Computed values

fluorinated anatase TiO2(101), with 5.2 terminal F and 5.2 bridging F per nm², surface Ti atom (bonded to 2 F and 4 O, and to N of the adsorbate; 1.3 Å below the adsorbate-free surface's top heavy atom) beside intact adsorbed pyridine, coverage 0.86 per nm² by HSE06 ΔSCF on r²SCAN+rVV10 geometries (remark: its lab check passed, but had no case like this; its calibration, in a metal, may not carry over; less sure, as electrons probably drifted into a level that the hole pulls down; less sure for a transition metal in a compound) -> E$_B$(Ti 2p3/2) (adsorbate-free surface E$_{vac}$ = 0, calibrated to one experimental line) 466.09 eV